First-principles data

Hf3ScN4 (Pm-3m) by r2SCAN -> a 4.514 Å
Ru6Ta7B8 (P6/m), C at the B position (C_B) (6-fold site), substitution level 1/16 by r2SCAN -> a 9.498 Å, unit-cell edge length c 3.118 Å, average bond length at the dopant site (6 nearest neighbors) 2.181 Å, volumetric strain based on volume per atom -0.120 %
CrKS2 (R3m), Ti at the Cr position (Ti_Cr), substitution level 1/7 by r2SCAN -> a 3.646 Å, unit-cell edge length c 21.55 Å, average bond length at the dopant site (6 nearest neighbors) 2.508 Å, volumetric strain based on volume per atom 0.909 %
Pd2Pt5Y (Pbam), Cu at the Pd position (Cu_Pd), substitution level 1/8 by r2SCAN -> a 5.641 Å, lattice parameter b 11.48 Å, unit-cell edge length c 3.988 Å, average bond length at the dopant site (12 nearest neighbors) 2.818 Å, volumetric strain based on volume per atom -0.419 %
Mg2SiO4 (P-3m1), Co at the Mg position (Co_Mg) (site 2 of 2), substitution level 1/12 by HSE06 -> a 5.948 Å, unit-cell edge length c 4.782 Å, average bond length at the dopant site (6 nearest neighbors) 2.101 Å, volumetric strain based on volume per atom 0.180 %
Heusler SnPd2Ti, Ag at the Pd position (Ag_Pd), substitution level 1/16 by r2SCAN -> a 6.432 Å, average bond length at the dopant site (8 nearest neighbors) 2.841 Å, volumetric strain based on volume per atom 0.632 %
chalcopyrite ZnSnAs2 (I-42d), Re substituting for Sn, 1 in 8 by r2SCAN -> a 5.847 Å, unit-cell edge length c 11.67 Å, average bond length at the dopant site (4 nearest neighbors) 2.399 Å, volumetric strain based on volume per atom -1.458 %
Ag2Rb2GeS4 (C2/c) by r2SCAN -> a 7.566 Å, lattice parameter b 22.16 Å, unit-cell edge length c 6.383 Å
MoBi2O6 (P4_2/mnm), vanadium at the Mo position, substitution level 1/4 by r2SCAN -> a 5.019 Å, unit-cell edge length c 10.17 Å, average bond length at the dopant site (6 nearest neighbors) 1.910 Å, volumetric strain based on volume per atom -1.667 %
Sn6Mn6Y (P6/mmm), Fe at the Mn position (Fe_Mn), substitution level 1/18 by r2SCAN -> a 5.662 Å, unit-cell edge length c 9.163 Å, average bond length at the dopant site (10 nearest neighbors) 2.802 Å, volumetric strain based on volume per atom -0.892 %
Mg2WPd9 (P4/mmm) by r2SCAN -> a 3.906 Å, unit-cell edge length c 11.87 Å
Ag2MgSiSSe3 (Cm) by HSE06 -> a 8.014 Å, lattice parameter b 8.119 Å, unit-cell edge length c 7.203 Å
VInSe2 (P-6m2) by r2SCAN -> a 3.336 Å, unit-cell edge length c 9.032 Å
Fe11Si (Cmmm) by PBEsol -> a 3.930 Å, lattice parameter b 11.81 Å, unit-cell edge length c 5.576 Å, mass density 8.246 g/cm3, average nearest-neighbor distance 2.401 Å, minimum interatomic distance 2.395 Å
TiHf2Ge2 (P4/mbm) by r2SCAN -> a 6.908 Å, unit-cell edge length c 3.752 Å
AgSbS2 (Pnma), P at the Sb position (P_Sb), substitution level 1/8 by r2SCAN -> a 6.254 Å, lattice parameter b 3.860 Å, unit-cell edge length c 15.65 Å, average bond length at the dopant site (3 nearest neighbors) 2.152 Å, volumetric strain based on volume per atom -1.235 %
Ir3Si2 (P-3m1) by r2SCAN -> a 3.979 Å, unit-cell edge length c 5.145 Å, mass density 14.90 g/cm3, average nearest-neighbor distance 2.411 Å, minimum interatomic distance 2.382 Å [lab value: Ir3Si2 (hexagonal, P63/mmc): density 15.22 g/cm³]
Co3Si (P6_3/mmc), Nb at the Co position (Nb_Co), substitution level 1/18 by r2SCAN -> a 4.961 Å, unit-cell edge length c 3.959 Å, average bond length at the dopant site (12 nearest neighbors) 2.530 Å, volumetric strain based on volume per atom 3.874 %
Cu2BaO2 (I4_1/amd), H at the O position (H_O), substitution level 1/12 by r2SCAN -> a 5.742 Å, unit-cell edge length c 9.991 Å, average bond length at the dopant site (2 nearest neighbors) 1.624 Å, volumetric strain based on volume per atom -0.003 %
WC-type MoN, La at the Mo position (La_Mo), x_La = 12.5% by r2SCAN -> a 2.946 Å, unit-cell edge length c 2.913 Å, average bond length at the dopant site (6 nearest neighbors) 2.423 Å, volumetric strain based on volume per atom 8.656 %
AlCuCoTi (F-43m) by r2SCAN -> a 5.879 Å
TaTlFr2O4 (Imm2), S at the O position (S_O) (5-fold site), x_S = 6.25% by HSE06 -> a 6.575 Å, lattice parameter b 9.337 Å, unit-cell edge length c 7.256 Å, mean distance between the dopant and the closest atom 2.340 Å, volumetric strain based on volume per atom 4.806 %
monoclinic NbYO4, Re at the Y position (Re_Y), substitution level 1/8 by HSE06 -> a 6.956 Å, lattice parameter b 11.03 Å, unit-cell edge length c 5.063 Å, average bond length at the dopant site (8 nearest neighbors) 2.327 Å, volumetric strain based on volume per atom -0.402 %
Al2GaN3 (Cc) by HSE06 -> a 5.399 Å, lattice parameter b 9.352 Å, unit-cell edge length c 5.400 Å, mass density 4.282 g/cm3, average nearest-neighbor distance 1.896 Å, angle β between the conventional lattice vectors a and c 109.5 degrees
Al5Rh4Nb (P4/mmm), Hf at the Nb position (Hf_Nb), substitution level 1/4 by r2SCAN -> a 2.962 Å, unit-cell edge length c 15.93 Å, average bond length at the dopant site (12 nearest neighbors) 2.920 Å, volumetric strain based on volume per atom 0.595 %
Ti3Ge (Pm-3n), Zn at the Ge position (Zn_Ge), substitution level 1/8 by r2SCAN -> a 5.034 Å, average bond length at the dopant site (12 nearest neighbors) 2.828 Å, volumetric strain based on volume per atom 0.060 %
GaCoIrSc (F-43m) by r2SCAN -> a 6.090 Å
cubic SnNb3, Cd at the Nb position (Cd_Nb), substitution level 1/24 by r2SCAN -> a 5.312 Å, average bond length at the dopant site (14 nearest neighbors) 3.138 Å, volumetric strain based on volume per atom 0.423 %
BiPbPO5 (P-1) by HSE06 -> a 5.987 Å, lattice parameter b 6.994 Å, unit-cell edge length c 7.015 Å, mass density 6.983 g/cm3, average nearest-neighbor distance 1.788 Å, mean nearest-neighbour (NN) distance of phosphorus for a coordination number of 4 1.542 Å
NbTaCu6Se8 (I-4m2), Sb at the Se position (Sb_Se) (next to 3 Cu and 1 Ta), substitution level 1/16 by r2SCAN -> a 8.022 Å, unit-cell edge length c 11.38 Å, average bond length at the dopant site (4 nearest neighbors) 2.615 Å, volumetric strain based on volume per atom 0.733 %
TiPd7 (C2/m), Cd substituting for Pd (next to 12 Pd), 1 in 28 by r2SCAN -> a 5.549 Å, lattice parameter b 5.549 Å, unit-cell edge length c 8.262 Å, average bond length at the dopant site (12 nearest neighbors) 2.819 Å, volumetric strain based on volume per atom 0.827 %
AlCo5NbTi (P4/mmm), vanadium at the Ti position, substitution level 1/4 by r2SCAN -> a 3.808 Å, unit-cell edge length c 6.559 Å, average bond length at the dopant site (12 nearest neighbors) 2.512 Å, volumetric strain based on volume per atom -0.486 %